With B3LYP-D4/C-PCM, we obtain for the breaking of the Si-Ge bond in a cluster model of SiGe, SiH(SiH3)2-GeH3, on reaction with F⁻ in the aqueous phase (3 additional explicit H₂O, etchant at 1 mol L⁻¹, associative reaction path) (remark: this method missed its lab check; ωB97M-V's barriers for Ge and SiGe are far above those from measured etch rates) a free energy difference at 25 °C between the two points that fix the ωB97M-V barrier (upper minus lower) of 113.0 kJ/mol. With DFT-LDA, we obtain for monoclinic (P21/c) ZrO2 with La on 6.25% and Gd on 6.25% of cation sites and compensating vacancies on 3.12% of O sites (0 GPa, Zr28La2Gd2O62 quasirandom supercell, single configuration) (remark: not checked against measurements) a short lattice constant of the pseudocubic cell of 5.137 Å, a bpc (apc ≤ bpc ≤ cpc) of 5.211 Å and a largest of the three pseudocubic cell lengths of 5.267 Å. Calculations on an O atom (bonded to 4 In; 2.88 Å from the defect) at an O vacancy (charge 0; the missing O was bonded to 3 In; nearest metals In at 1.8 Å, In at 2.2 Å, In at 2.3 Å, In at 2.8 Å and Ga at 3.8 Å) in amorphous In-Ga oxide (In:Ga = 3:1) with DFT (r2SCAN) (remark: such values missed their lab check; a learned potential made the glass) yield a NQCC C_Q for ¹⁷O of 3.66 MHz and an EFG asymmetry parameter η of 0.59. With DFT (r2SCAN), we obtain for the 24 Zn atoms in low-density a-InGaZnO4 (ρ = 5.53 g/cm³) (pristine, quenched model 7) (remark: such values missed their lab check; a learned potential made the glass) a mean abs(C_Q) of Zn-67 over all sites of 22.3 MHz, an average absolute ⁶⁷Zn NQCC (C_Q) across the 21 sites bonded to 4 O atoms of 22.3 MHz and an average absolute ⁶⁷Zn NQCC (C_Q) across the 3 sites bonded to 5 O atoms of 22.1 MHz. Calculations on the etch step (*O)2SiF2 + HF(g) → (*O)SiF3 + *OH (HF breaking the Si-O back bond) on a-SiO2 with 4.1 F atoms/nm² (site: Si, initial bonds: F 1.56 Å, F 1.58 Å, O 1.60 Å, O 1.61 Å, bond broken: 1.61 Å, cell area: 1.45 nm²) with r2SCAN+rVV10 (remark: one patch of a glass that a learned potential made; one site of one small amorphous model; the surface is metastable, as it has a lower form) yield a r(Si–F) (newly formed bond, product) of 1.57 Å and a r(O–H) (newly formed bond, product) of 0.96 Å. With rev-vdW-DF2, we obtain for the reaction Mo(CH3NCH2)* → Mo* + CH3NCH2* on Mo(321) (remark: this method puts whole depositions too far uphill) a reaction energy E_rxn, non-interacting separate adsorbates of 0.03 eV. With RPBE, we obtain for a single adatom of Co on the Ru(0001) substrate capped with one pseudomorphic Ir layer (remark: not checked against measurements; the added element's arrangement is assumed) an activation energy for adatom hopping along the easiest direction of 0.225 eV. With HSE06 on r2SCAN+rVV10 geometries, we obtain for Al0.67Sc0.33N in the NaCl (B1) structure containing 12.5% lutetium on the metal sites (0 GPa, Al26Sc16Lu6N48 quasirandom supercell, single configuration) (remark: the same calculation in r2SCAN+rVV10 missed its lab check) an energy relative to the wurtzite-type (B4) structure of 117.7 meV per formula unit. Calculations on tricarbonyl(trimethylenemethane)ruthenium adsorbed on a full inhibitor layer of acetic acid (bound by AcOH + OH* → C2H3O2* + H2O; 3.8 per nm²), less one molecule per cell, on model Ru native oxide: disordered RuO2 overlayer on Ru(0001), 3.8 OH per nm² (simulation cell cross-section 1.57 nm²) with optB88-vdW//r2SCAN+rVV10 (remark: not checked against measurements; its electronic state is in doubt; one patch of a glass that a learned potential made; the reference layer relaxed to a lower form) yield a molecular ΔE_ads (negative for binding) of -0.94 eV. With LAK on r2SCAN geometries, we obtain for an In atom (bonded to 6 O; 3.69 Å from the defect) at an O vacancy holding one H (charge -1; as H on metal; the missing O was bonded to 4 In; nearest metals In at 1.7 Å, In at 1.9 Å, In at 2.2 Å, In at 3.1 Å and In at 3.7 Å) in a-InGaZnO (In:Ga:Zn = 10:1:1) (remark: such values missed their lab check, which had only other elements; a learned potential made the glass; it may ionize in a larger cell; metals trap two of the electrons, and in HSE06 such forms are almost never as stable as charge +1) an indium-115 quadrupolar coupling C_Q of 76 MHz. Calculations on the band of the symmetric C-H stretch of CH3 bonded to Si (3 modes per cell) at the reacting site after the step O-H* + SiMe3Cl → O-SiMe3* + HCl on hydroxylated alpha-Al2O3 (0001) carrying 15.3 × 10¹⁴ bridging OH/cm² (supercell cross-section 1.4 nm²) with r2SCAN+rVV10 (remark: not checked against measurements; the product may have lower forms) yield an IR intensity per cell with the field normal to the surface of 8.9 km/mol. With rev-vdW-DF2, we obtain for a V_Se+V_Se pair on adjacent sites of one surface sublayer in unsupported monolayer 1T-ZrSe2 (remark: a further charge may be stable) a charge state with the lowest formation energy at midgap EF of 1 e. Calculations on ruthenium at the coincidence-lattice interface between the (111) face of Cu and the (0001) face of Ti (one solute per 0.66 nm² of interface, lattice-matched at 4:3 surface cells with a 30° twist, mismatch strain of -0.6% and -0.6% taken up by Ti) with RPBE (remark: the same calculation in r2SCAN missed its lab check; an idealized interface, with no sites tried inside the Ti; the conductor would break within itself first) yield a change in Griffith work of interfacial separation per solute atom (Rice-Wang, negative if embrittling), solute on the copper fracture surface of 1.22 eV. With DFT (r2SCAN), we obtain for Zn at an interstitial site in quartz-type germanium oxide a Bader charge of the Zn atom in charge state +2 of 1.38 e and a Bader charge of the Zn atom in charge state 0 of 1.36 e. With r2SCAN+rVV10, we obtain for a single chlorine adatom on bare TiN(111) ending in Ti (remark: not checked against measurements; the program warned about an electronic state; the slab's magnetism may be an artefact) an adsorption energy relative to the free atom (negative = bound) of -5.413 eV. With B2GP-PLYP-D3(BJ)//ωB97X-D3(BJ), we obtain for the gas-phase dissociative electron attachment e⁻ + MoCl3(NEtMe) → MoCl3⁻ + NEtMe (remark: not checked against measurements) a thermodynamic threshold (T = 0 K) of 0.73 eV.